When Sn3Sr4O10 (I4/mmm, no. 139) is calculated with r2SCAN+rVV10, the D_calc is 6.11 g cm⁻³, the energy above the convex hull of competing phases is 19 meV atom⁻¹ and the E_coh is 5.35 eV per atom. When Nb2CaN3 (P6_3/mcm, no. 193) is calculated with r²SCAN, the D_calc is 6.52 g cm⁻³, the energy above the convex hull of competing phases is 15 meV atom⁻¹, the E_coh is 6.25 eV per atom and the D(EF) is 0.04 per eV per atom. When ordered Sc0.5Ga0.5N (Pmc2_1, no. 26) is calculated with r²SCAN, the D_calc is 4.63 g cm⁻³, the energy above the convex hull of competing phases is 200 meV atom⁻¹ and the E_coh is 5.33 eV per atom. When Pt4Ba3As4 (Immm, no. 71) is calculated with r²SCAN, the D_calc is 9.89 g cm⁻³, the energy above the convex hull of competing phases is 282 meV atom⁻¹, the E_coh is 4.43 eV per atom and the D(EF) is 0.51 per eV per atom. We ran r2SCAN+rVV10 on ordered Mg0.5Cd0.5Te0.25Se0.75 (Cm, no. 8) and found that its D_calc is 4.62 g cm⁻³, its energy above the convex hull of competing phases is 40 meV atom⁻¹ and its E_coh is 3.12 eV per atom. We ran r²SCAN on K2GeAs2 (Ibam, no. 72) and found that its D_calc is 3.23 g cm⁻³, its energy above the convex hull of competing phases is -30 meV atom⁻¹ and its E_coh is 2.78 eV per atom. We ran r2SCAN+D4 on AlGeTe3 (R-3) and found that its D_calc is 5.38 g cm⁻³ and its energy above the convex hull of competing phases is -5 meV atom⁻¹. When Ir3RuO8 (Immm, no. 71) is calculated with r²SCAN, the D_calc is 10.55 g cm⁻³, the energy above the convex hull of competing phases is -1 meV atom⁻¹, the E_coh is 5.22 eV per atom and the D(EF) is 0.42 per eV per atom. When Nb5TiC4 (C2/m, no. 12) is calculated with r²SCAN, the D_calc is 7.24 g cm⁻³, the energy above the convex hull of competing phases is 46 meV atom⁻¹, the E_coh is 7.39 eV per atom and the D(EF) is 0.38 per eV per atom. We ran r2SCAN+rVV10 on Bi2Sr (Cmcm, no. 63) and found that its D_calc is 8.41 g cm⁻³, its energy above the convex hull of competing phases is -10 meV atom⁻¹, its E_coh is 3.07 eV per atom and its D(EF) is 0.29 per eV per atom. We ran r²SCAN on V3Sc2Si4 (P2_1/c, no. 14) and found that its D_calc is 4.42 g cm⁻³, its energy above the convex hull of competing phases is -40 meV atom⁻¹, its E_coh is 5.30 eV per atom and its D(EF) is 0.45 per eV per atom. We ran r²SCAN on Ti6C5 (P-3m1) and found that its D_calc is 4.75 g cm⁻³, its energy above the convex hull of competing phases is 72 meV atom⁻¹, its E_coh is 6.93 eV per atom and its D(EF) is 0.35 per eV per atom. We ran r²SCAN on Li4TeO5 (P-1, no. 2) and found that its D_calc is 4.29 g cm⁻³, its energy above the convex hull of competing phases is -45 meV atom⁻¹ and its E_coh is 4.19 eV per atom. When Os2CeSi2 (I4/mmm, no. 139) is calculated with r²SCAN, the D_calc is 11.11 g cm⁻³, the energy above the convex hull of competing phases is -107 meV atom⁻¹, the E_coh is 6.69 eV per atom and the D(EF) is 0.82 per eV per atom. We ran GGA-PBEsol on Cr2Nb4Si5 (Ibam, no. 72) and found that its D_calc is 6.63 g cm⁻³, its energy above the convex hull of competing phases is 32 meV atom⁻¹ and its D(EF) is 0.80 per eV per atom. When Cr2Nb4Si5 (Ibam) is measured, the density is 6.41 g/cm³ (Si5V6 type, X-ray density, X-ray diffraction). We ran r2SCAN+rVV10 on Bi2CaTe4 (R-3m, no. 166) and found that its D_calc is 6.65 g cm⁻³, its energy above the convex hull of competing phases is 24 meV atom⁻¹ and its E_coh is 3.17 eV per atom. When V2NH (P-3m1, no. 164) is calculated with r²SCAN, the D_calc is 5.94 g cm⁻³, the energy above the convex hull of competing phases is 91 meV atom⁻¹, the E_coh is 4.87 eV per atom and the D(EF) is 0.61 per eV per atom. When Mg3MoN4 (Pmn21) is calculated with r²SCAN, the D_calc is 3.65 g cm⁻³, the energy above the convex hull of competing phases is -82 meV atom⁻¹ and the E_coh is 4.74 eV per atom. We ran r2SCAN+rVV10 on DyTlCl4 (C2/c, no. 15) and found that its D_calc is 4.39 g cm⁻³ and its energy above the convex hull of competing phases is 69 meV atom⁻¹. We ran r²SCAN on calcite-type scandium borate and found that its D_calc is 3.44 g cm⁻³, its energy above the convex hull of competing phases is -24 meV atom⁻¹ and its E_coh is 7.00 eV per atom. As measured, ScBO3 (R-3c) has a density of 3.45 g/cm³ (calcite type). We ran r²SCAN on Sn2Ir2Ce (P4/nmm, no. 129) and found that its D_calc is 11.71 g cm⁻³, its energy above the convex hull of competing phases is 29 meV atom⁻¹, its E_coh is 5.58 eV per atom and its D(EF) is 0.54 per eV per atom. When Nb8Mo (Fmmm) is calculated with r2SCAN+rVV10, the D_calc is 8.80 g cm⁻³, the energy above the convex hull of competing phases is 6 meV atom⁻¹, the E_coh is 6.71 eV per atom and the D(EF) is 1.19 per eV per atom. We ran r²SCAN on rock-salt zirconium monoboride and found that its D_calc is 5.72 g cm⁻³, its E_coh is 6.36 eV per atom and its D(EF) is 0.552 per eV per atom. As measured, it has a density of 6.7 g/cm³ (cubic, theoretical density). We ran r²SCAN on Ga4Ca2Sr (Immm, no. 71) and found that its D_calc is 4.06 g cm⁻³, its energy above the convex hull of competing phases is 12 meV atom⁻¹, its E_coh is 3.02 eV per atom and its D(EF) is 0.54 per eV per atom. When Ga8SiO14 (Pmc2_1, no. 26) is calculated with r²SCAN, the D_calc is 4.66 g cm⁻³, the energy above the convex hull of competing phases is 91 meV atom⁻¹ and the E_coh is 5.04 eV per atom. We ran r²SCAN on Y5Cd4Al (P4/mmm) and found that its D_calc is 5.98 g cm⁻³, its energy above the convex hull of competing phases is 7 meV atom⁻¹, its E_coh is 3.25 eV per atom and its D(EF) is 0.72 per eV per atom. When NiTeO4 (I4_1md, no. 109) is calculated with r2SCAN+U, the D_calc is 6.33 g cm⁻³ and the energy above the convex hull of competing phases is 35 meV atom⁻¹. We ran rev-vdW-DF2 on NbTe5 (Cmcm, no. 63) and found that its D_calc is 6.51 g cm⁻³, its energy above the convex hull of competing phases is 65 meV atom⁻¹ and its D(EF) is 0.53 per eV per atom. When WNiSrBaO6 (F-43m, no. 216) is calculated with r2SCAN+U, the D_calc is 7.32 g cm⁻³ and the energy above the convex hull of competing phases is 11 meV atom⁻¹. When rock-salt PaAs is calculated with r²SCAN, the D_calc is 10.52 g cm⁻³, the energy above the convex hull of competing phases is -166 meV atom⁻¹, the E_coh is 5.83 eV per atom and the D(EF) is 0.82 per eV per atom. We ran r²SCAN on ordered Mg0.2Zn0.8O (Cmc2_1, no. 36) and found that its D_calc is 5.14 g cm⁻³, its energy above the convex hull of competing phases is 20 meV atom⁻¹ and its E_coh is 4.06 eV per atom. When silicon monosulfide (SiS) (Cmcm, no. 63) is calculated with r²SCAN, the D_calc is 2.14 g cm⁻³, the energy above the convex hull of competing phases is 80 meV atom⁻¹ and the E_coh is 4.30 eV per atom. In experiments on SiS (phase not stated), the density is 1.853 g/cm³ (288 K).